Calculated properties

Formula; Space group; Functional; Magnetization M [μB/atom]
Mg3In; Fm-3m; r2SCAN; 0.00
LiMg₂Ge; Fm-3m, cubic; r2SCAN; 0.00
Na₅SbS₄I₂; Amm2, orthorhombic; r²SCAN+rVV10; 0.00
Lu₂IrH₃I₂; P3m1, trigonal; PBE; 0.00
Rb2Pt3S4; Fmmm; r2SCAN; 0.00
Re3Pt; P63/mmc; PBE; 0.00
Fe₂BeSi; I4/mmm, tetragonal; r2SCAN; 0.00
Ca₃P₂; Pnma, orthorhombic; r2SCAN; 0.00
Ba₂PdTiO₆; Fm-3m, cubic; r²SCAN+rVV10; 0.00
BaIn₂; Imma, orthorhombic; r2SCAN; 0.00
BiSCl; P2₁/m, monoclinic; optB86b-vdW; 0.00
NaTa(BO₃)₂; P-3, trigonal; HSE06; 0.00